With PBEsol, we obtain for the (100) surface of HfTaC2 (P4/nmm) (4.8 Å film) a calculated E<sub>gap</sub> of 0.0 eV.